DFT results

Rb3CaMn2Cl9 (P-3m1) was studied in r²SCAN+U+rVV10, where its E_f equals -2.14 eV per atom.

Within r2SCAN, Al7Cu16Tm6 (Fm-3m) is found to have an E_f of -0.42 eV per atom.

Within r2SCAN, Ag2Au3In (Cmmm) is found to have an E_f of -0.11 eV per atom.

Within r²SCAN+U, Co2F11Pb2Rb (Imm2) is found to have an E_f of -2.44 eV per atom.

Within r2SCAN, orthorhombic F4GdK is found to have an E_f of -3.98 eV per atom.

Ga2Sr5 (C2/c) was studied in r2SCAN, where its E_f equals -0.28 eV per atom.

Within r2SCAN, Ni2Pd (Pnma) is found to have an E_f of 0.07 eV per atom.

Ca3Ni2Si4 (C2/m) was studied in r2SCAN, where its E_f equals -0.59 eV per atom.

Within r2SCAN, Al3Ga2Ti3 (Pmmm) is found to have an E_f of -0.47 eV per atom.

GaPSe4 (I-4) was studied in r²SCAN+rVV10, where its E_f equals -0.35 eV per atom.

Within r2SCAN, Ir3Sc2Si4 (Cmce) is found to have an E_f of -0.98 eV per atom.

Within r²SCAN+rVV10, SbSrZr (P4/nmm) is found to have an E_f of -0.88 eV per atom.

Hf3Pd5 (P4/mmm) was studied in r2SCAN, where its E_f equals -0.80 eV per atom.

Within r2SCAN, Nb2CuAs (P21/m) is found to have an E_f of -0.40 eV per atom.

Within r2SCAN, Ca2NiZn7 (P-4m2) is found to have an E_f of -0.22 eV per atom.

AgAuSc2 (P4/mmm) was studied in r2SCAN, where its E_f equals -0.57 eV per atom.